MS2 run on tetragonal YSc4N5 (I4/m) finished: calculated E_g^dir = 0.932 eV
PBEsol run on ScVO4 (P2/c), (010) surface, 5.2 Å film finished: conduction band minimum below the vacuum level = 4.92 eV
r2SCAN run on tetragonal La2Y2O (P4/mmm), neutral V_O, 30-atom supercell finished: largest atomic shift in the host crystal = 0.141 Å
HSE06 run on tetragonal BaAg2Sb2(110) (P4/nmm), 9.5-Å-thick slab finished: calculated VBM–CBM gap = 0.00 eV
PBEsol run on tetragonal Pd2InGa (P4/mmm) finished: bulk modulus B = 143 GPa
r2SCAN run on hexagonal Ti3C2Si (P63/mmc) finished: electronic DOS in a window of about ±0.4 eV centered on the Fermi energy = 0.298 states/eV per atom
HSE06 run on VW5N6 (P-6m2), neutral N vacancy (site 1 of 3), 48-atom cell finished: electronic DOS in a window of about ±0.4 eV centered on the Fermi energy = 0.371 states/eV per atom
r2SCAN+rVV10 run on monoclinic As4O2Se3S (Cm) finished: m_h* (harmonic average over directions) = 0.669 m_0
PBEsol run on tetragonal MoWCoNi4Cu (I4mm) finished: E_f = 0.17 eV atom⁻¹
LDA run on Ti3V2Mo (Cmmm) (remark: not the ground state; doubtful) finished: electronic DOS in a window of about ±0.4 eV centered on the Fermi energy = 1.556 states/eV per atom
r2SCAN-L run on tetragonal Pd3Al(101) (I4/mcm), 6.7-Å-thick slab finished: workfunction = 4.76 eV
r2SCAN run on hexagonal YNi2Zn3 (P6/mmm), Hf_Y, 1 of 6 replaced finished: electronic DOS in a window of about ±0.4 eV centered on the Fermi energy = 0.568 states/eV per atom
HSE06 run on monoclinic NbVO5(010) (P21/m), 9.2-Å-thick slab finished: specific surface energy = 0.73 J/m2
r2SCAN run on alpha-Sr2CrO4(001) (I4/mmm), 18.8-Å-thick slab finished: specific surface energy = 0.70 J/m2
HSE06 run on monoclinic SnSiGe2Se8 (C2) finished: Ge–neighbour distance averaged over the 4 closest atoms = 2.370 Å, Si–neighbour distance averaged over the 4 closest atoms = 2.285 Å
optB88-vdW run on trigonal Hf3Zr2S9Se (P3m1), neutral V_Zr (site 2 of 2), 45-atom supercell finished: calculated widest gap in the density of states around E_F = 0.579 eV, calculated highest occupied to lowest unoccupied eigenvalue gap = 0.579 eV
MACE-MPA-0 (machine-learned potential) run on HgZn7S4Te4 (P3m1), neutral Cu interstitial, 48-atom cell, from the pure elements finished: ΔE_f = 0.99 eV
BLYP run on hexagonal Y3IrNi2Al3 (P-62m) finished: electronic DOS in a window of about ±0.2 eV centered on the Fermi energy = 0.793 states/eV per atom
r2SCAN+D3(BJ) run on monoclinic Ta4SeS11 (Pm) finished: density = 6.356 g/cc, average nearest-neighbor distance = 2.469 Å, unit cell dimension a = 9.468 Å, b lattice parameter = 3.394 Å, unit cell dimension c = 9.821 Å, lattice parameter β (conventional cell) = 107.0 deg
r2SCAN+SOC run on Hf2SSe3, Te_Se (site 1 of 3) in a sheet, 1 of 18 replaced (remark: doubtful: it includes the strain energy of another functional's geometry) finished: substitution energy = 0.88 eV
vdW-DF-C09 run on tetragonal SrCu2AsSb (P4/nmm) finished: electronic DOS in a window of about ±0.4 eV centered on the Fermi energy = 0.349 states/eV per atom
PET-OMat-S (machine-learned potential) run on tetragonal MnPdGa2 (P4/mmm) (remark: without LO-TO splitting) finished: top zone-centre optical mode = 229 1/cm
LDA run on tetragonal CaNiCuSi2 (I-4m2), neutral N_i, 25 atoms per supercell, pure elements as reference (remark: doubtful: it includes the strain energy of another functional's geometry) finished: ΔE_f = -1.46 eV
HSE06 run on orthorhombic FrNa2Bi(010) (Pmmn), 7.6-Å-thick slab finished: calculated E_g^dir = 0.537 eV